Within rev-vdW-DF2, the fragmentation of adsorbed SiCl2SiCl3 into SiCl3 and SiCl2 adspecies on Si-terminated TiSi2(111), Strukturbericht C54 (remark: this method missed its lab check) is found to have an activation barrier from the adsorbed reactant of 0.52 eV. Within r2SCAN ΔSCF on r2SCAN+rVV10 geometries, a surface Ru atom (bonded to 9 Ru, and to Cl of the adsorbate; level with the adsorbate-free surface's top heavy atom; one of 7 alike) beside the adsorbed product of the step WCl4* → WCl3* + Cl* (earlier: WCl5 dissociates at its bond to Cl) on clean (0001) surface of ruthenium (coverage 0.99 per nm²) (remark: its lab check passed, but had no case like this; the product may have lower forms) is found to have a core-level Ru 3d5/2 binding energy (from the Fermi level, calibrated to one measured line) of 279.70 eV, a core-level Ru 3d5/2 binding-energy shift (relative to the substrate's own line) of -0.29 eV, an initial-state part of the Ru 3d5/2 shift (relative to the substrate's own line) of -0.25 eV and a final-state (screening) part of the Ru 3d5/2 shift (relative to the substrate's own line) of -0.04 eV. interstitial H near the interface of HfO2 on Si(001) (3.7 Å into the Si from interface 1, the upper (001) face of Si against HfO2, bonded to 2 Si at charge +1, bonded to 1 Si at charge -1, Fermi level at the VBM of Si, against H2 molecules) was studied in HSE06 (remark: one site in one model; not checked against measurements), where its formation energy (charge +1) equals 0.75 eV and its formation energy (charge 0) equals 1.57 eV. solid In(iPr-guan)(NMe2)2 (molecular crystal, space group P21/c, 4 formula units per primitive cell, hypothetical packing copied from the Ga analogue) was studied in rev-vdW-DF2 (remark: the real compound may be bridged, and far less volatile), where its mean In-N bond length equals 2.145 Å, its shortest intermolecular H-H contact equals 2.19 Å, its shortest intermolecular N-H contact equals 2.67 Å, its shortest intermolecular C-H contact equals 2.84 Å and its shortest intermolecular In-C contact equals 4.36 Å. Within optB88-vdW//r2SCAN+rVV10, the reaction O-H* + HfCl4 → O-HfCl3* + HCl at a full inhibitor layer of pyrrole (bound by pyrrole + OH* → C4H4N* + H2O; 3.3 per nm²), less one molecule per cell, on a-HfO2 with an OH site density of 6.7 sites/nm² (1.19 nm² cell) (remark: not checked against measurements; one patch of a glass that a learned potential made) is found to have a transition-state energy (relative to the separated reactants) of -0.81 eV, an activation barrier (from the adsorbed state) of 1.34 eV, a shift of the transition-state energy by the inhibitor (inhibited less uninhibited surface, each at its best site) of 0.68 eV, a reaction energy (from the separated reactants to the adsorbed products) of -1.02 eV and a reaction energy (from the separated reactants to the separated products) of -0.74 eV. F on O's site in amorphous InGaZnO4 of low density (5.24 g/cm³) (at an O site originally bonded to Zn at 1.86 Å, Zn at 1.89 Å, In at 2.05 Å) was studied in HSE06 (remark: a learned potential made the glass; not checked against measurements; one site in one model; includes a lasting rearrangement of the glass), where its transition level below conduction band (+1/-1) equals -0.62 eV. Within scalar-relativistic r2SCAN, an isolated neutral P–Ru atom pair (lowest electronic state found, spin-unrestricted) is found to have a net number of unpaired spins (1.1 Å apart) of 1, a net number of unpaired spins (1.2 Å apart) of 1, a net number of unpaired spins (1.3 Å apart) of 1, a net number of unpaired spins (1.4 Å apart) of 1, a net number of unpaired spins (1.5 Å apart) of 1 and a net number of unpaired spins (1.6 Å apart) of 1. Within transition-state theory on rev-vdW-DF2//r2SCAN+rVV10 (no better than guessing on published processes), the initial uptake of tricarbonyl(trimethylenemethane)ruthenium after the inhibitor butylamine (100 Pa; a full layer wherever it stays) on bare (100) face of TiN vs. amorphous SiO2 with 4.1 OH per nm² (precursor at 10 Pa) (remark: this method missed its lab check on sticking probabilities; first steps on ideal surfaces, not a film's selectivity; one patch of a glass that a learned potential made; the limits are for a further step that takes 1 s or no time; the reference surface relaxed to a lower form; the slab has a lower form; this approach missed its lab check on selectivity; uptake on TiN(100) may be too low) is found to have a lower limit of log10 of the uptake rate on TiN(100) over that on SiO2 (250 °C) of -35.3, a lower limit of log10 of the uptake rate on TiN(100) over that on SiO2 (350 °C) of -29.7, a upper limit of log10 of the uptake rate on TiN(100) over that on SiO2 (250 °C) of -32.9 and a upper limit of log10 of the uptake rate on TiN(100) over that on SiO2 (350 °C) of -25.7. Al-for-Hf substitution at the (010)-plane 180° ferroelectric domain wall in o-phase (Pca2_1) HfO2 (with the tetragonal pattern reversed and the polar layers in register, which is locally Pbca, charge -1, defect at (0, 0, 0) of the non-polar parent's cell, one defect per 53 Å² of wall) was studied in LDA on r2SCAN+rVV10 geometries (remark: not checked against measurements; uncorrected for its images' field, which can attract the wall), where its binding energy to the wall (positive if they attract) equals 0.010 eV and its size of its energy difference between the two domains equals 0.000 eV. Within PBEsol on HSE06 geometries, the mean line of the regular Si atoms inside the amorphous SiO2 in a stack of slab of Al0.25Ga0.75N with SiO2-covered polar faces (remark: one small model of the interface; the frozen core made Si's shifts 12% too large in test molecules) is found to have a standard deviation over atoms of the initial-state Si 2p shift of 0.18 eV. Within optB88-vdW//rev-vdW-DF2, the elementary step *CH3C(O)CHC(CH2)O → *CH2C(O)CHC(CH2)O + *H on the Ni/Si-terminated (010) facet of NiSi in the cell setting with b < a < c (remark: not checked against measurements) is found to have a reaction energy (each species adsorbed separately) of 0.03 eV. the reaction Mo(CH3NCH2)(N(CH3)2)3* → Mo(N(CH3)2)3* + CH3NCH2* on Mo(110) was studied in harmonic transition-state theory on optB88-vdW//rev-vdW-DF2 (remark: the same calculation in rev-vdW-DF2 missed its lab check on barriers), where its log10 of the forward rate constant in s⁻¹ (200 °C) equals 9.5, its log10 of the forward rate constant in s⁻¹ (300 °C) equals 10.2, its log10 of the forward rate constant in s⁻¹ (400 °C) equals 10.7 and its log10 of the backward rate constant in s⁻¹ (300 °C, per site at unit coverages) equals -0.9. Within r2SCAN + T-matrix and Boltzmann transport, a vacancy on the O sublattice of β-gallium sesquioxide (threefold (two octahedral Ga neighbors) O site, neutral, averaged over directions) (remark: this method missed its lab check; a lower structure may have been missed; this charge state may not be the stable one) is found to have a lattice thermal conductivity at 300 K (1e17 defects/cm³) of 18.7 W/(m K), a lattice thermal conductivity at 300 K (1e18 defects/cm³) of 18.6 W/(m K), a lattice thermal conductivity at 300 K (1e19 defects/cm³) of 17.9 W/(m K), a lattice thermal conductivity at 300 K (1e20 defects/cm³) of 14.9 W/(m K) and a lattice thermal conductivity at 300 K (1e21 defects/cm³) of 8.29 W/(m K). N-doped Pca2₁ Hf0.5Zr0.5O2 with N substituting on 9.38% of the anion sublattice and compensating O vacancies on 4.69% of O sites (stress-free, one quasi-random Hf16Zr16O55N6 cell) was studied in r2SCAN+rVV10 (remark: a more distorted form of the stress-free polar phase is lower), where its effective coordination number of Hf equals 6.6, its mean bond length of Hf equals 2.134 Å, its effective coordination number of Zr equals 6.4, its mean bond length of Zr equals 2.141 Å, its effective coordination number of O equals 3.4 and its mean bond length of O equals 2.137 Å. Within transition-state theory on r2SCAN+rVV10, the reaction Si-C + H2O → Si-OH + H-C of one molecule with one Si-C bond in carbon-bridged OSG (SiCOH) with bridging CH2:O = 1:3 (model Si32C16O48H32) (at one 1.84 Å bond picked for a low transition state, with the attacked Si bonded to 2 O and 2 C, and the leaving C to 2 H and 2 Si at angles of 105°, 113° and 122° to the bond) (remark: not checked against measurements; the glass is a bond-switching model; may be several orders of magnitude too high; no tunnelling or back reaction) is found to have a log10 of the rate constant in s⁻¹ (once the molecule is beside the bond, 25 °C) of -20.9 and a log10 of the rate per bond in s⁻¹ (in equilibrium with the gas at 1 bar, 25 °C) of -22.1. Within HSE06-D3(BJ) on r2SCAN+rVV10 geometries, a 4-layer stack of GaS in AbbA BccB CaaC AbbA stacking (sites lettered from the bottom, anions in capitals) (remark: not checked against measurements) is found to have an electrostatic potential step (vacuum above minus below) of -20.9 mV and an out-of-plane 2D polarization (positive upward) of -0.185 pC/m.